| Compound | Symmetry | Case | Method | Remark | Result | lab value |
|---|---|---|---|---|---|---|
| orthorhombic PtSnTe | No. 61 | - | r²SCAN+rVV10 | - | calculated VBM–CBM gap 0.19 eV | - |
| ErCl2 | F-43m | (210) surface | r²SCAN+D4 | - | WF 2.98 eV | - |
| orthorhombic CaNiSi | No. 62 | - | PBEsol | - | volumetric mass density 4.25 g cm⁻³; energy relative to competing phases 56 meV atom⁻¹; total density of states (TDOS) at E$_{F}$ 0.58 per eV per atom | - |
| (0001)-oriented trigonal lead metaantimonate surface | No. 162 | - | r2SCAN | may be polar | γ$_{surf}$ 1.51 J m⁻² | - |
| Ca6Lu4CoNi15GaSi3 | P-1 | - | r2SCAN | the magnetic order is undecided | net magnetic moment μ 0.02 μB per atom | - |
| (10$\bar{1}$0)-oriented hexagonal lithium iron(III) oxide surface | No. 186 | - | r2SCAN | - | WF 4.38 eV | - |
| AgHgCdTe3 | C2/m | - | r²SCAN+rVV10 | - | net magnetic moment μ 0.00 μB per atom | - |
| rhombohedral HgK$_{3}$Pd$_{8}$ | No. 166 | - | r2SCAN | the magnetic order is undecided | largest atomic magnetic moment 0.19 μB; J$_{s}$ 0.04 T; absolute value of the spin polarization at E$_{F}$ 15 %; min(E$_{non}$-FM) − E$_{FM}$ 0.2 meV per magnetic atom | - |
| BaSnAs2 | I-42d | (211) surface | r²SCAN+rVV10 | perhaps lowered by a distortion | γ$_{surf}$ 0.63 J m⁻² | - |
| tetragonal HfIn$_{2}$Ru$_{2}$ | No. 139 | - | r2SCAN | - | bulk modulus B 149 GPa | - |
| (110)-oriented cubic In$_{2}$PdPt surface | No. 225 | - | r²SCAN+rVV10 | - | γ$_{surf}$ 1.11 J m⁻² | - |
| SrPbIn2Ge8N14 | P1 | - | r2SCAN | - | formation energy from the elements -0.20 eV per atom | - |
| (001)-oriented tetragonal strontium metatantalate surface | No. 123 | on: cation | r2SCAN | with the H2O split | E$_{ad}$ of H$_{2}$O on a metal(loid) cation -1.81 eV; E$_{ads}$(H$_{2}$O) − E$_{ads}$(NH$_{3}$) on a metal or metalloid ion 0.16 eV | - |
| triclinic Ge$_{8}$Se$_{24}$Si$_{3}$Zr | No. 1 | - | r²SCAN+rVV10 | - | calculated VBM–CBM gap 1.52 eV | - |
| (20$\bar{1}$)-oriented monoclinic AcAsS surface | No. 11 | - | r2SCAN | - | γ$_{surf}$ 0.72 J m⁻² | - |
| Mg5Mo6O15 | I-4m2 | - | r2SCAN | the magnetic order is undecided | largest atomic magnetic moment 0.31 μB; J$_{s}$ 0.08 T; min(E$_{non}$-FM) − E$_{FM}$ -3 meV per magnetic atom | - |
| (100)-oriented cubic yttrium platinum antimonide surface | No. 216 | - | r2SCAN | - | γ$_{surf}$ 1.20 J m⁻² | - |
| triclinic B$_{2}$BaBiNaO$_{6}$ | No. 2 | - | HSE06 | - | calculated VBM–CBM gap 4.77 eV | - |
| Pt2ZnAl | P4/mmm | (112) surface | r²SCAN+rVV10 | - | WF 4.55 eV | - |
| SiSe2 | Pna21 | - | HSE06 | - | calculated VBM–CBM gap 3.19 eV | SiSe2 (phase not stated): band gap = 2.4 eV |
| tetragonal BaP$_{2}$Pd$_{2}$ | No. 123 | - | r2SCAN | - | shear modulus 34 GPa; tensile modulus 86 GPa | - |
| (010)-oriented monoclinic Li$_{4}$O$_{6}$TeZn surface | No. 15 | - | r2SCAN | - | γ$_{surf}$ 0.96 J m⁻² | - |
| rhombohedral O$_{8}$W$_{3}$Zn$_{3}$ | No. 166 | - | HSE06 | - | calculated minimum direct energy gap 1.79 eV; bandgap calculated with spin–orbit coupling (SOC) 1.46 eV | - |
| cubic GeS$_{4}$Y$_{2}$ | No. 227 | - | r²SCAN+rVV10 | - | calculated VBM–CBM gap 1.47 eV | - |
| monoclinic CuO$_{3}$Pt$_{2}$ | No. 12 | - | r2SCAN | - | bulk modulus B 195 GPa | - |
| tetragonal AlCuMgS$_{4}$Zn | No. 82 | - | r2SCAN | - | shear modulus 31 GPa; tensile modulus 82 GPa | - |
| trigonal As$_{6}$Cu$_{12}$Pd$_{5}$ | No. 157 | - | r2SCAN | - | volumetric mass density 8.87 g cm⁻³; energy relative to competing phases 95 meV atom⁻¹; cohesive energy E$_{c}$ 3.75 eV per atom; total density of states (TDOS) at E$_{F}$ 0.31 per eV per atom | - |
| Zn7GeF16 | Pm | - | HSE06 | - | bandgap calculated with spin–orbit coupling (SOC) 4.24 eV | - |
| tetragonal ordered KMg$_{0.5}$Zn$_{0.5}$As | No. 115 | - | HSE06+D3 | - | calculated minimum direct energy gap 1.57 eV; bandgap calculated with spin–orbit coupling (SOC) 1.41 eV; volumetric mass density 3.72 g cm⁻³; energy relative to competing phases -6 meV atom⁻¹ | - |
| BaZn2O3 | Cmc21 | Li on Zn's site | derived from HSE06, and from the study of a defect (r²SCAN+rVV10, against HSE06's band edges, with one trapped carrier's self-interaction removed) | - | energy separation between the dopant's acceptor level and the closer band edge 0.52 eV | - |
| tetragonal AsGeNb | No. 129 | - | r²SCAN+rVV10 | - | volumetric mass density 7.88 g cm⁻³; energy relative to competing phases 3 meV atom⁻¹; cohesive energy E$_{c}$ 5.17 eV per atom; total density of states (TDOS) at E$_{F}$ 0.30 per eV per atom | - |
| monoclinic BiO$_{4}$Y | No. 14 | - | HSE06+D3 | - | calculated VBM–CBM gap 2.59 eV | - |